Computed values

Mg5SeS2Te2 (#44) by PBEsol+D3(BJ) => formation energy per atom -1.12 eV/atom